Simulation summary

Calculations on LuScCm2O6 (space group P21/c) with DFT-r2SCAN yield a cell volume per atom of 13.4 Å^3/atom.